triclinic WAlS3O (P-1, no. 2) by LDA (remark: doubtful: it includes the strain energy of another functional's geometry) => energy of mixing from WAlO4 and WAlS4 in the P21/c structure 204.3 meV/atom